First-principles data

With r2SCAN, we obtain for the (010) surface plane of ordered Ta0.5Nb0.5N (#25) (film thickness 7.3 Å) a surface energy of 3.3 J/m2. With PBEsol, we obtain for the (11-20) surface plane of 2H-gallium antimonide (film thickness 4.3 Å) a surface energy of 0.4 J/m2. Calculations on the (010) surface of TiGeSi (Fdd2) (8.6 Å film) with PBE (remark: doubtful: it includes the strain energy of another functional's geometry) yield a surface energy of 1.7 J/m2. With Stillinger-Weber (force field), we obtain for the (11-20) surface plane of wurtzite cadmium telluride (film thickness 7.0 Å) a surface energy of 0.6 J/m2. With PBE, we obtain for the (100) surface plane of ordered SrHf0.5Ti0.5O3 (#87) (film thickness 11.2 Å) (remark: doubtful: it includes the strain energy of another functional's geometry) a surface energy of 1.1 J/m2. Calculations on the (100) surface plane of Ruddlesden-Popper rubidium tetrachlorocadmate (film thickness 7.8 Å) with PBE (remark: doubtful: it includes the strain energy of another functional's geometry) yield a surface energy of 0.2 J/m2. With PBEsol, we obtain for the (100) surface of GaAl (C2/m) (18.9 Å film) a surface energy of 0.7 J/m2. With PBEsol, we obtain for the (110) surface plane of L10 GaMn (film thickness 13.4 Å) (remark: doubtful: it includes the strain energy of another functional's geometry) a surface energy of 1.7 J/m2. Calculations on the (010) surface plane of mohite (dicopper tin trisulfide) (film thickness 17.2 Å) with PBE (remark: doubtful: it includes the strain energy of another functional's geometry) yield a surface energy of 0.5 J/m2. Calculations on the (100) surface plane of epsilon-dititanium nitride (film thickness 9.9 Å) with PBE yield a surface energy of 2.8 J/m2. Calculations on the (010) surface plane of Ge2Sb2Se5 (#8) (film thickness 8.4 Å) with PET-MAD-S 1.6 (machine-learned potential) yield a surface energy of 0.2 J/m2. With MACE-MPA-0 (machine-learned potential), we obtain for the (0001) surface of corundum-type In2O3 (R-3c) (4.9 Å film) a surface energy of 1.1 J/m2. Calculations on the (11-20) surface plane of ordered CdS0.4Se0.2Te0.4 (#160) (film thickness 4.3 Å) with PET-MAD-S 1.6 (machine-learned potential) yield a surface energy of 0.3 J/m2. Calculations on the (100) surface plane of CSi2 (#44) (film thickness 4.8 Å) with RPBE yield a surface energy of 1.7 J/m2. With WC, we obtain for the (010) surface plane of titanium monosilicide (#65) (film thickness 12.6 Å) (remark: doubtful: it includes the strain energy of another functional's geometry) a surface energy of 1.4 J/m2. Calculations on the (10-10) surface plane of beta-diplatinum silicide (film thickness 5.6 Å) with r2SCAN yield a surface energy of 1.7 J/m2. Calculations on the (010) surface of AuAlAsBr (Cc) (18.2 Å film) with PBE (remark: doubtful: it includes the strain energy of another functional's geometry) yield a surface energy of 0.3 J/m2. Calculations on the (100) surface plane of stishovite (silica) (#136) (film thickness 10.6 Å) with SevenNet-0 (machine-learned potential) yield a surface energy of 1.1 J/m2. Experimentally, SiO2 (phase not stated) has a mean surface energy of 0.287 J/m². Calculations on the (10-10) surface plane of hexagonal lithium iodide (film thickness 7.9 Å) with PET-MAD-S 1.6+D3(BJ) (machine-learned potential) yield a surface energy of 0.2 J/m2. With PBE, we obtain for the (0001) surface plane of 2H-gold (film thickness 7.3 Å) a surface energy of 0.7 J/m2. In experiments on Au (fcc, Fm-3m), the mean surface energy is 1.4 J/m². With PBEsol, we obtain for the (100) surface of ε-Cu3Sn (Pmmn) (4.3 Å film) a surface energy of 1.1 J/m2. Calculations on the (11-20) surface plane of ordered ZnSe0.5Te0.5 (#156) (film thickness 8.2 Å) with PET-OMAD-S (machine-learned potential) yield a surface energy of 0.3 J/m2. Calculations on the (001) surface plane of ordered Ge0.5Si0.5O2 (#4) (film thickness 21.4 Å) with PBE+D3(BJ) (remark: doubtful: it includes the strain energy of another functional's geometry) yield a surface energy of 1.5 J/m2. With MACE-MPA-0 (machine-learned potential), we obtain for the (100) surface plane of Pb3STe2 (#139) (film thickness 4.5 Å) a surface energy of 0.1 J/m2. Calculations on the (110) surface plane of rutile germania (film thickness 12.5 Å) with revPBE+D3(BJ) (remark: doubtful: it includes the strain energy of another functional's geometry) yield a surface energy of 1.3 J/m2. With revTPSS, we obtain for the (110) surface plane of cubic indium nitride (film thickness 7.1 Å) (remark: doubtful: it includes the strain energy of another functional's geometry) a surface energy of 1.3 J/m2. Calculations on the (11-20) surface plane of CuFeOSe (#156) (film thickness 3.5 Å) with PET-OMat-S (machine-learned potential) (remark: not the ground state) yield a surface energy of 0.4 J/m2. With PBEsol, we obtain for the (11-20) surface of H2Cd2O2BrCl (P3m1) (5.5 Å film) a surface energy of 0.4 J/m2. Calculations on the (100) surface plane of NbO4V (#44) (film thickness 6.0 Å) with PBE yield a surface energy of 0.4 J/m2. Calculations on the (100) surface of Pd3Ag (I4/mmm) (7.8 Å film) with PBEsol yield a surface energy of 1.7 J/m2. With PBEsol, we obtain for the (11-20) surface plane of CN2V2Zr (#156) (film thickness 6.1 Å) a surface energy of 2.4 J/m2. Calculations on the (001) surface plane of CoPdSi2 (#4) (film thickness 9.2 Å) with PET-OMat-S (machine-learned potential) yield a surface energy of 1.1 J/m2.